{"compound": "SiHOCH3* → CH3O* + SiH* on Si-terminated NbSi2(10-12)", "method": "harmonic transition-state theory on optB88-vdW//rev-vdW-DF2", "remark": "the same calculation in rev-vdW-DF2 missed its lab check on barriers; the surface itself rearranges", "log10 k_fwd (s⁻¹) at 200 °C": 9.5, "log10 k_fwd (s⁻¹) at 300 °C": 10.1, "log10 k_fwd (s⁻¹) at 400 °C": 10.4}
{"compound": "4H-SiC", "system": "strontium-on-silicon substitution (SrSi), polytype 4H, cubic (k) Si site, charge state -2, N_def = 1E20 cm^-3, direction-averaged, carrier scattering of phonons omitted", "method": "HSE06 (partly with r²SCAN force constants) + T-matrix and Boltzmann transport", "remark": "the same calculation in r2SCAN missed its lab check on dopants that give free carriers; may not be converged in the phonon mesh; from a small supercell, whose images affect the defect strongly", "lattice thermal conductivity κ_L at 300 K in the mass-only approximation for defect scattering [W m-1 K-1]": 214}
{"compound": "a-InGaZnO (In:Ga:Zn = 2:1:1)", "system": "O atom (bonded to 2 In and 2 Zn; 3.97 Å from the defect) at an O vacancy (charge 0; the missing O was bonded to 1 Ga and 2 Zn; nearest metals Ga at 1.6 Å, Zn at 1.6 Å, Zn at 2.8 Å, Zn at 3.0 Å and Zn at 3.3 Å)", "method": "r²SCAN", "remark": "not checked against measurements; a learned potential made the glass; with the core hole its sign may differ", "ΔE_B(O 1s, initial state) with respect to the pristine-film O average [eV]": -0.33, "initial-state O 1s core-level binding energy shift relative to the same atom in the defect-free structure [eV]": -0.35}
{"compound": "Ge(111) covered with adsorbed H", "system": "band of the Ge-H stretch of GeH bonded to three Ge (one mode per cell) at the reacting site before the step AsH3(g) + H* → AsH2* + H2(g) (at a surface Ge atom), in-plane cell area of 1.2 nm²", "method": "rev-vdW-DF2", "average length of the stretching bonds [Å]": 1.560}
{"compound": "gas-phase dissociative electron attachment e⁻ + RhMeCl → RhCl⁻ + CH3", "method": "ωB97M-V//ωB97X-D3(BJ)", "remark": "not checked against measurements; spin-contaminated", "0 K thermochemical limit for the reaction [eV]": 0.54}
{"compound": "the gas-phase dissociative ionization e⁻ + BH2(SiH3) → BH2 + SiH3⁺ + 2 e⁻", "method": "r²SCAN-D4//ωB97X-D3(BJ)", "remark": "not checked against measurements", "0 K thermochemical limit for the reaction [eV]": 11.74}
{"compound": "gaseous N2H2", "system": "name: diazene", "method": "ωB97M-V//ωB97X-D3(BJ)", "N 2p contribution to the orbital from which the electron is removed in vertical ionisation [%]": 74, "N 2s contribution to the orbital from which the electron is removed in vertical ionisation [%]": 16, "H 1s contribution to the orbital from which the electron is removed in vertical ionisation [%]": 6, "hole-orbital RMS radius (vertical ionisation) [Å]": 1.3}
{"compound": "HF-covered Si(100), 1.7 molecules/nm² adsorbed on the clean p(2×2) buckled-dimer reconstruction", "system": "removal of one surface atom as SiF2(g), surface area of 1.18 nm² per cell", "method": "HSE06//r²SCAN+rVV10", "remark": "not checked against measurements; an upper bound", "removal energy at the easiest site found, with any ligands taken from the surface [eV]": 5.30}
{"compound": "a-InGaZnO (In:Ga:Zn = 1:2:1)", "system": "In atom (bonded to 5 O; 3.47 Å from the defect) at interstitial H (charge +1; as a hydroxyl; nearest metals In at 2.7 Å, Ga at 2.9 Å, In at 2.9 Å, Ga at 3.2 Å and Ga at 3.3 Å)", "method": "r²SCAN", "remark": "not checked against measurements; a learned potential made the glass; includes a lasting rearrangement of the glass; without the cell's charged background, about 0.2 eV higher per unit of positive charge; with the core hole its sign may differ", "ΔE_B(In 1s, initial state) with respect to the pristine-film In average [eV]": -0.26, "initial-state In 1s core-level binding energy shift relative to the same atom in the defect-free structure [eV]": -0.08}
{"compound": "surface reaction cyclo[C(CH2CH3)CHCH(O)CHCH](ads) → EtCp(ads) + O(ads) on Ru(10-11)", "method": "harmonic transition-state theory on RPBE//rev-vdW-DF2", "log10 k_fwd (s⁻¹) at 200 °C": 10.7, "log10 k_fwd (s⁻¹) at 300 °C": 11.2, "log10 k_fwd (s⁻¹) at 400 °C": 11.6, "log10 k_b (s⁻¹ per site, unit coverages) at 300 °C": 0.4}
{"compound": "first transition state in the aqueous oxidation of the Si-H bond of SiH(SiH3)2-H (a cluster model of silicon) by H2O2", "system": "3 further explicit waters, etchant at 1 mol/L, multistep oxidation; at this point: Si-O forms and 2 H transfers", "method": "ωB97M-V/SMD//B3LYP-D4", "Wiberg bond index of the Si–H bond to the leaving group": 0.91, "IAO net charge q(Si) of the central atom [e]": 0.42, "IAO atomic charge on the departing H atom [e]": -0.16, "bond order (Wiberg) of the nascent Si–O bond": 0.27}
{"compound": "an extra O atom in amorphous Ir45Ta55", "system": "in one cell, at the most stable site, with nearby atoms Ta 2.00, Ta 2.04, Ta 2.06, Ta 2.10 Å away, without zero-point energy", "method": "RPBE on rescaled r²SCAN geometries", "remark": "not checked against measurements; a site's energy may be too low, if the glass itself settled; a learned potential made the glass", "solution energy per atom at the most stable site relative to triplet O2 gas [eV]": -3.02}